Q: What does PET-MAD-S 1.6+D3(BJ) (machine-learned potential) give for SrHfF6 (R-3m) (remark: doubtful: the cell is unstable against strain in DFT)?
A: The shear modulus (VRH average) is 15.66 GPa, the Hill-averaged Young's modulus is 43.54 GPa, the Poisson's ratio νH in the Hill approximation is 0.390, the longitudinal wave velocity of the polycrystalline aggregate is 3.909 km/s, the S-wave velocity of the polycrystalline material is 1.659 km/s and the Debye temperature ΘD from the average sound velocity is 232.4 K.

Q: What does PBEsol+SOC give for Cu₂AlBiO₆ (R3)?
A: The total magnetic moment per atom is 0.20 μB per atom.

Q: What does DFT (LDA) give for RbKF₂ (Fm3̄m)?
A: The theoretical band gap is 6.87 eV.

Q: What does DFT-PBEsol give for LiAuH₂ (R3̄m)?
A: The shear modulus (VRH average) is 21.87 GPa, the Hill-averaged Young's modulus is 56.18 GPa, the single-crystal elastic constant C11 is 66.21 GPa, the single-crystal elastic constant C12 is 32.26 GPa, the single-crystal elastic constant C13 is 23.05 GPa and the single-crystal elastic constant C33 is 105.5 GPa.